RPA@r2SCAN gives MgCdAl4O8 in F-43m, No. 216 a CdAl2O4–MgAl2O4 mixing energy (Fd-3m endmembers as reference) of 21.40 meV per atom.